Calculated properties

Compound  Symmetry  System  Functional  Remark  Result
tetragonal NiIn2(101) slab  #140  6.3 Å thick film  GGA-PBE  doubtful  mean density of states in a window of roughly ±0.2 eV centred on EF 0.613 states/eV per atom
dhcp Al  #194  neutral aluminum self-interstitial (Al(i)), 36 atoms/cell  GGA-PBEsol  -  mean density of states in a window of roughly ±0.4 eV centred on EF 0.396 states/eV per atom
trigonal Ti2HfCN2  #164  neutral hafnium monovacancy (VHf), 24 atoms/cell  GGA-PBEsol  -  mean density of states in a window of roughly ±0.4 eV centred on EF 0.205 states/eV per atom
GaY2N3  P3m1  -  GGA-PBE  -  calculated largest energy gap near the Fermi level 1.007 eV; calculated energy gap between occupied and unoccupied states 1.007 eV